Computed values

crystal	symmetry	system	theory	softest optical mode frequency at q = 0 (negative if unstable) [1/cm]
Ge1 Mn1 Sr1	P4/nmm, tetragonal	-1% uniaxial strain along [001]	DFT (PBEsol)	83.62